Calculated properties

a-HfO2/a-In3GaZn2O8 interface with a nearby oxygen vacancy (0.5 Å into the amorphous In3GaZn2O8 from interface 1, at a site bonded to 1 Ga + 1 Hf + 1 Zn) was studied in HISS (remark: one site in one model; a metastable level in HSE06; the glass itself may hold the carrier; a lower structure may be missing; the same calculation in HSE06 missed its lab check), where its +2/+1 trap level above the valence band edge of amorphous In3GaZn2O8 equals 2.98 eV.